Simulation summary

| crystal | space group | case | functional | distance between Mo and its nearest neighbor N in the +3 charge state [Å] | magnitude of the Mo displacement from its lattice site for defect charge +3 [Å] | distance between Mo and its nearest neighbor N in the +2 charge state [Å] | magnitude of the Mo displacement from its lattice site for defect charge +2 [Å] | distance between Mo and its nearest neighbor N in the +1 charge state [Å] | magnitude of the Mo displacement from its lattice site for defect charge +1 [Å] |
|---|---|---|---|---|---|---|---|---|---|
| wurtzite gallium(III) nitride | - | Mo_Ga center | DD-RSH-CAM | 1.84 | 0.03 | 1.90 | 0.05 | 1.96 | 0.07 |
| InAl7N8 | Cm | Mo on In's site, an ordered alloy | DD-RSH-CAM | 1.84 | 0.04 | 1.89 | 0.06 | 1.95 | 0.09 |